DFT results

| Crystal | Space group | System | Theory | Remark | Largest shift of a host atom [Å] |
|---|---|---|---|---|---|
| Pt5AlSn | P4/mmm | neutral platinum interstitial (Pt(i)), 28-atom supercell | r2SCAN meta-GGA | - | 2.608 |
| MgFe2P2O8 | P1 | neutral magnesium interstitial (Mg(i)), 26-atom supercell | GGA-PBEsol | doubtful: a reported test of magnetic order or of stability may not show what is said of it | 2.791 |